Simulation summary

barium tin oxide (BaSnO3) in No. 221, cubic perovskite, uniaxial tensile stress along [100], all other stress components zero | r2SCAN meta-GGA (remark: not checked against measurements; approximate; only a few wavevectors were tested) | true stress at the first instability (by a soft phonon): 9.77 GPa | engineering tensile strain at the first instability: 5.0 %